Calculations on Ga3LaNi in I-4m2 with r2SCAN meta-GGA yield a density of states within about 0.2 eV of the Fermi level of 0.483 states/eV per atom. Calculations on BaSb2Zn2 in P-3m1 with DFT (PBEsol) yield a density of states within about 0.4 eV of the Fermi level of 0.084 states/eV per atom. With r2SCAN meta-GGA, we obtain for indium on the gallium site (site 2 of 5) in Ba2CuGa7 in Cmm2 (site fraction 1/21) a substitution energy of 0.15 eV. Calculations on the (11-20) surface of In3AlP4 in R-3m (7.6 Å film) with r2SCAN meta-GGA yield a surface energy of 0.60 J/m². With r²SCAN+rVV10, we obtain for C substituting for As in K4Cu2AsSb in Amm2 (1 in 4) a calculated widest gap near the Fermi level of 0.502 eV and a calculated gap between filled and empty levels of 0.386 eV. With DFT (PBEsol), we obtain for a (11-20)-oriented surface of BaF6Os in R-3m (3.8 Å thick) a largest spin moment on one atom of 1.149 μB. Calculations on HfS2Te2Zr in Cm with rVV10 yield a density of states within about 0.2 eV of the Fermi level of 0.128 states/eV per atom, a shear modulus (Hill average) of 18.62 GPa, a Young's modulus (Hill average) of 46.63 GPa and a Poisson's ratio (Hill average) of 0.252. Calculations on Al substituting for Ge (8-fold site) in Pd25Ge9 in P-3 (1 in 9) with r2SCAN meta-GGA yield a density of states within about 0.4 eV of the Fermi level of 0.419 states/eV per atom.